Task: estimate the SevenNet-0+D3(BJ) (machine-learned potential) result for Zn3STe2 (P3m1, no. 156) (ε_[1-100] = +0.5%, uniaxial).
Answer: energy relative to the unstrained cell 0.068 meV/atom and uniaxial stress, positive in tension 0.174 GPa

Q: What does r2SCAN give for RuZr5N5 (C2/m, no. 12) (ε_[100] = -1.5%, uniaxial) (remark: doubtful)?
A: The energy relative to the unstrained cell is 1.682 meV/atom.

Q: What does r²SCAN+D3(BJ) give for AgSe2O5 (C2/c, no. 15) (-3% (001) biaxial strain)?
A: The energy relative to the unstrained cell is 6.071 meV/atom and the mean in-plane stress, positive in tension is -2.019 GPa.

Q: What does PET-OMat-S (machine-learned potential) give for CrCo2Ge (P4/mmm) (-1.6% biaxial strain in the (110) plane)?
A: The energy relative to the unstrained cell is 4.166 meV/atom and the mean in-plane stress, positive in tension is -3.419 GPa.

Q: What does PET-OMAD-S (machine-learned potential) give for Ta6W5Nb (Immm) (-1.5% biaxial strain in the (001) plane)?
A: The energy relative to the unstrained cell is 5.662 meV/atom and the mean in-plane stress, positive in tension is -3.783 GPa.

Task: estimate the MACE-MPA-0 (machine-learned potential) result for TaPt2Ni (I4/mmm) (+1% uniaxial strain along [001]).
Answer: energy relative to the unstrained cell 1.140 meV/atom and uniaxial stress, positive in tension 2.481 GPa

Task: estimate the r2SCAN result for calcium squarate (CaC4O4) (I41/amd, no. 141) (ε_[100] = -1.6%, uniaxial).
Answer: energy relative to the unstrained cell 1.642 meV/atom and uniaxial stress, positive in tension -2.191 GPa

Q: What does PET-OMAD-S (machine-learned potential) give for La2Pt3Hg3 (Amm2) (-2.4% biaxial strain in the (001) plane)?
A: The energy relative to the unstrained cell is 10.04 meV/atom and the mean in-plane stress, positive in tension is -3.139 GPa.

Task: estimate the r2SCAN result for o-hafnium oxide (Pca21, no. 29) ([010]–[001] shear strain: +2.25%).
Answer: energy relative to the unstrained cell 1.711 meV/atom and shear stress 2.187 GPa

Q: What does PET-MAD-S 1.6+D3(BJ) (machine-learned potential) give for AlB4N5 (I-4m2, no. 119) (biaxially strained by -1.5% in the (100) plane, cell otherwise fixed)?
A: The energy relative to the unstrained cell is 8.553 meV/atom and the mean in-plane stress, positive in tension is -14.18 GPa.

Task: estimate the r²SCAN+rVV10 result for Ag2PdO2 (Immm, no. 71) (+2% (010) biaxial strain).
Answer: energy relative to the unstrained cell 4.902 meV/atom and mean in-plane stress, positive in tension 2.927 GPa

Q: What does vdW-DF2 give for PtIn2GeO6 (R3, no. 146) (ε_[0001] = +3.6%, uniaxial)?
A: The energy relative to the unstrained cell is 3.861 meV/atom and the uniaxial stress, positive in tension is 2.635 GPa.

Task: estimate the MEAM (force field) result for VPd7 (I4/mmm, no. 139) (+3% (110) biaxial strain).
Answer: energy relative to the unstrained cell 22.83 meV/atom and mean in-plane stress, positive in tension 8.139 GPa

Q: What does SevenNet-l3i5 (machine-learned potential) give for Mn3N (P6322, no. 182) (+1.6% (10-10) biaxial strain)?
A: The energy relative to the unstrained cell is 5.057 meV/atom and the mean in-plane stress, positive in tension is 4.766 GPa.

Q: What does r2SCAN give for Ba6SnO8 (Fm-3m) (+1.5% biaxial strain in the (001) plane) (remark: doubtful: two programs disagree under PBEsol)?
A: The energy relative to the unstrained cell is 3.717 meV/atom.

Q: What does PET-OMat-S (machine-learned potential) give for BaEu2Cu6Al3 (C2/m, no. 12) (+1.2% (010) biaxial strain)?
A: The energy relative to the unstrained cell is 2.043 meV/atom and the mean in-plane stress, positive in tension is 1.227 GPa.

Q: What does PET-MAD-S 1.6 (machine-learned potential) give for cesium sodium scandium chloride double perovskite (-1% (001) biaxial strain)?
A: The energy relative to the unstrained cell is 0.997 meV/atom and the mean in-plane stress, positive in tension is -0.543 GPa.

Task: estimate the PET-OMAD-S (machine-learned potential) result for Nb4Au (Fmmm) (-1.2% uniaxial strain along [001]).
Answer: energy relative to the unstrained cell 0.918 meV/atom and uniaxial stress, positive in tension -1.397 GPa

Task: estimate the PET-MAD-S 1.6 (machine-learned potential) result for InGa3AlSb5 (Cm, no. 8) (+3% strain along [1-100], no Poisson relaxation).
Answer: energy relative to the unstrained cell 6.845 meV/atom and uniaxial stress, positive in tension 2.436 GPa

Q: What does r2SCAN give for H4Hg2N2BrCl (Pmm2, no. 25) (+1.2% (001) biaxial strain)?
A: The energy relative to the unstrained cell is 0.545 meV/atom and the mean in-plane stress, positive in tension is 0.559 GPa.

Task: estimate the PET-OMat-S (machine-learned potential) result for indium nitride (InN) (P42/mnm, no. 136) (-1.5% (001) biaxial strain).
Answer: energy relative to the unstrained cell 3.975 meV/atom and mean in-plane stress, positive in tension -2.446 GPa

Task: estimate the PET-OMat-S (machine-learned potential) result for Sc2Cu2Ga (P4/mbm, no. 127) (+2.4% strain along [110], no Poisson relaxation).
Answer: energy relative to the unstrained cell 4.047 meV/atom and uniaxial stress, positive in tension 3.104 GPa

Task: estimate the EAM (force field) result for Ni3Co (P63/mmc, no. 194) (-1.2% (0001) biaxial strain).
Answer: energy relative to the unstrained cell 3.978 meV/atom and mean in-plane stress, positive in tension -4.955 GPa

Task: estimate the r2SCAN result for GaSc2N3 (Cmcm, no. 63) (+1.5% (100) biaxial strain).
Answer: energy relative to the unstrained cell 4.352 meV/atom and mean in-plane stress, positive in tension 3.818 GPa

Task: estimate the BLYP result for Ti3AlN (Pm-3m, no. 221) (ε_[001] = +1.2%, uniaxial) (remark: doubtful).
Answer: energy relative to the unstrained cell -0.294 meV/atom

Q: What does SevenNet-0 (machine-learned potential) give for Co2Ag2Ir3 (Cm, no. 8) (+1.6% (001) biaxial strain) (remark: doubtful: it relaxed to a cell whose proportions differ from the given one's by over 8%)?
A: The energy relative to the unstrained cell is 1.993 meV/atom and the mean in-plane stress, positive in tension is 1.376 GPa.

Task: estimate the PET-OMat-S (machine-learned potential) result for Ti3Te4 (R-3, no. 148) (-2% (0001) biaxial strain).
Answer: energy relative to the unstrained cell 2.804 meV/atom and mean in-plane stress, positive in tension -0.795 GPa

Task: estimate the MACE-MPA-0 (machine-learned potential) result for Ta5Ru (C2/m, no. 12) (-0.5% (001) biaxial strain).
Answer: energy relative to the unstrained cell 1.029 meV/atom and mean in-plane stress, positive in tension -1.923 GPa

Task: estimate the CHGNet 0.3.0 (machine-learned potential) result for Cd3SnTe4 (Pm-3m, no. 221) ([110]–[001] shear strain: +2.25%).
Answer: energy relative to the unstrained cell 0.313 meV/atom and shear stress 0.143 GPa

Task: estimate the PBEsol result for K2SnSeTe (P21/m) (+0.75% uniaxial strain along [010]).
Answer: energy relative to the unstrained cell 0.202 meV/atom and uniaxial stress, positive in tension 0.249 GPa

Q: What does PET-MAD-S 1.6+D3(BJ) (machine-learned potential) give for Cs2PbHgCl6 (Fm-3m, no. 225) (ε_[111] = -1.2%, uniaxial)?
A: The energy relative to the unstrained cell is 0.362 meV/atom and the uniaxial stress, positive in tension is -0.293 GPa.

Task: estimate the MEAM (force field) result for Co3Ni4 (I4/mmm, no. 139) (ε_[001] = +1.6%, uniaxial).
Answer: energy relative to the unstrained cell 1.475 meV/atom and uniaxial stress, positive in tension 2.700 GPa